Simulation summary

r²SCAN+rVV10 gives tricarbonyl(2,3-dimethylbutadiene)ruthenium adsorbed on a full inhibitor layer of butanethiol (bound by BuSH → C4H9S* + ½ H2; 5.7 per nm²), less one molecule per cell, on bare Ru(0001) (1.57 nm² cell) a net QTAIM (Bader) charge of the adsorbed species of -0.01 e.

r²SCAN+rVV10 predicts that the ligand transfer F* + AlCl(CH3)2 → CH3* + AlFCl(CH3), which hands CH3 to a top Al atom (originally bonded to 2 O and 2 F) on fluorinated (0001)-oriented alpha-phase Al2O3, fluorine areal density 10.2×10¹⁴ cm⁻² (1.37 nm² slab cell) (remark: this method missed its lab check on barriers; a higher saddle may lie on the way; the starting site has a lower form) has an activation energy from the adsorbed state of 0.72 eV, a ΔETS (relative to the separated reactants) of -0.94 eV, a reverse activation barrier relative to the adsorbed products of 0.53 eV and a largest cumulative energy rise from any state to a later one on the reaction and desorption pathway of 1.38 eV.